DFT results

compound & space group & system & functional & remark & result & lab value \\
\hline
hexagonal magnesium nickel silicide Mg2NiSi & No. 194 & - & DFT-LDA & - & computed electronic band gap 0.00 eV & - \\
orthorhombic Cu2ZnSiS2Te2 & No. 42 & - & DFT (PBEsol) & - & bulk modulus K 70 GPa & - \\
rhombohedral cadmium mercury sulfide CdHgS2 & No. 160 & under an applied pressure of 4.5 GPa & r2SCAN meta-GGA & - & atomic volume 24.1 Å³ per atom & - \\
Ga2AlAs3 & P3m1 & - & DFT (PBEsol) & - & computed smallest direct gap 0.721 eV & - \\
trigonal LiTlGeF6 & No. 149 & - & DFT (PBEsol) & - & me* 0.63 m₀ & - \\
monoclinic barium strontium zinc oxide BaSr3Zn4O8 & No. 6 & - & DD-RSH-CAM+SOC & - & computed electronic band gap 5.33 eV & - \\
orthorhombic TaNbAsBi & No. 25 & - & WC & - & atomic volume 19.9 Å³ per atom & - \\
trigonal strontium manganese antimonide SrMn2Sb2 & No. 164 & (0001)-plane biaxial strain: +2% & HISS & not the ground state; doubtful: it relaxed to a cell whose proportions differ from the given one's by over 8% & highest spin moment of any atom 4.764 Bohr magnetons; energy difference ΔE with respect to the unstrained lattice 7.296 meV atom⁻¹; mean in-plane normal stress in the tension-positive convention 1.886 GPa & - \\
In5NAs3Sb & R3m & at 2 GPa & SevenNet-0 (machine-learned potential) & - & frequency of the lowest Γ-point optical mode (negative values denote imaginary frequencies) 16.85 1/cm & - \\
monoclinic cesium aluminum selenide CsAlSe2 & No. 15 & - & HSEsol & - & computed smallest direct gap 3.665 eV & - \\
monoclinic cesium strontium magnesium sulfide Cs2SrMg2S4 & No. 12 & (001)-plane biaxial strain: +1.6% & DD-PBE0 & - & computed smallest direct gap 4.599 eV & - \\
tetragonal zirconium hafnium nitride ZrHf3N4 & No. 139 & - & DFT (PBEsol) & - & C33 617.4 GPa; C44 122.2 GPa; Voigt-Reuss-Hill Poisson ratio ν_VRH 0.257; longitudinal acoustic velocity (polycrystalline average) 6.367 km/s; aggregate shear-wave velocity VS 3.643 km/s; elastic Debye temperature θD 533.8 K & - \\
Ga4AlBN6 & R3 & at 2 GPa & DD-PBE0+SOC & - & computed smallest direct gap 4.428 eV & - \\
rock-salt KCl & Fm-3m & on the lattice of TlCl & GLLB-SC & - & me* 0.51 m₀ & unstrained KCl (Fm-3m): electron mass = 0.922 m_e (polaron mass, cyclotron resonance) \\
orthorhombic InVO4 & - & - & r2SCAN+SOC & - & computed electronic band gap 3.60 eV & - \\
tetragonal intermetallic TiTaHfAl5 & No. 123 & - & PET-OMat-S (machine-learned potential) & - & atomic volume 16.9 Å³ per atom & - \\
rhombohedral scandium hafnium phosphide ScHfP2 & No. 166 & - & DFT (PBEsol) & - & atomic volume 17.7 Å³ per atom & - \\
rhombohedral hafnium sulfide HfS2 & No. 166 & - & HSE06 hybrid DFT & - & computed electronic band gap 1.77 eV & HfS2 (P-3m1): band gap = 1.9 eV \\
α-Bi2Te3 & - & ε_[11-20] = +3%, uniaxial & r2SCAN+rVV10 & - & computed smallest direct gap 0.503 eV & unstrained Bi2Te3 (R-3m): smallest direct gap = 0.18 eV \\
tetragonal intermetallic BaCa2LaAu & No. 123 & - & MACE-MPA-0 (machine-learned potential) & - & bulk modulus K 23 GPa & - \\
cubic intermetallic SrCaAuBi & No. 216 & - & r2SCAN meta-GGA & - & atomic volume 29.4 Å³ per atom & - \\
tetragonal intermetallic BaSrCa2Li & No. 123 & - & DFT (PBEsol) & - & near-Fermi-level density of states (DOS, window half-width ≈ 0.2 eV) 1.410 states/eV per atom; arithmetic mean of the Voigt and Reuss shear moduli 6.55 GPa; E_Hill 16.89 GPa; C11 26.19 GPa; C12 8.71 GPa; C13 6.14 GPa & - \\
rhombohedral In2Al5Sb4As3 & No. 160 & - & LC-ωPBE+SOC & - & computed smallest direct gap 5.333 eV & - \\
tetragonal WGeSi & No. 107 & - & rev-vdW-DF2 & - & near-Fermi-level density of states (DOS, window half-width ≈ 0.2 eV) 0.190 states/eV per atom; mean Fermi velocity ⟨vF⟩ 4.620 10⁵ m/s & - \\